First-principles data

r2SCAN meta-GGA run on (010) orthorhombic TiTaFeCoAs₂ surface (Pmn2₁), without spin polarization finished: E_vac − E_VBM = 4.00 eV
r2SCAN meta-GGA run on (110) monoclinic CuNbO₃ surface (C2/m) finished: E_vac − E_VBM = 6.37 eV
r2SCAN meta-GGA run on (101̄4) rhombohedral KTaN₂ surface (R3̄m) finished: E_vac − E_VBM = 3.23 eV
r2SCAN meta-GGA run on (001) tetragonal Ba₃PtO₄ surface (I4/mmm) finished: E_vac − E_VBM = 1.11 eV